PBE+U run on In₆Cd₂PtGd₂ [P4/mmm] finished: magnetization M = 0.00 Bohr magnetons per atom
PBEsol run on FeCa₂O₂Cl₂ [I4/mmm] finished: magnetization M = 0.46 Bohr magnetons per atom